Computed values

monoclinic Nb2RuTe4 (C2/m), (110) surface plane, 7.1 Å thick / PBEsol / electronic density of states near the Fermi level (within about 0.2 eV): 0.635 states/eV per atom
cubic Ba2GaSn6 (Fm-3m), (110) surface plane, 14.4 Å thick / HSE06 / electronic density of states near the Fermi level (within about 0.2 eV): 0.331 states/eV per atom
monoclinic Au3Ag7 (C2/m) / r²SCAN+SOC / electronic density of states near the Fermi level (within about 0.2 eV): 0.270 states/eV per atom
cubic AgS2 (Pa-3), (001) surface plane, 6.1 Å thick / HSE06 / electronic density of states near the Fermi level (within about 0.2 eV): 0.640 states/eV per atom
rhombohedral ordered InP0.6As0.4 (R-3m), (11-20) surface plane, 5.8 Å thick / r²SCAN+D4 / electronic density of states near the Fermi level (within about 0.2 eV): 0.482 states/eV per atom
orthorhombic WPt2 (Cmcm), (001) surface plane, 4.5 Å thick / HSE03 / electronic density of states near the Fermi level (within about 0.2 eV): 0.671 states/eV per atom
orthorhombic LiLaSn2 (Cmcm), (001) surface plane, 11.3 Å thick / HSE06 / electronic density of states near the Fermi level (within about 0.2 eV): 0.344 states/eV per atom
ScPd4Ga2Al (R-3m), (10-10) surface, 6.3 Å film / r²SCAN / electronic density of states near the Fermi level (within about 0.2 eV): 0.497 states/eV per atom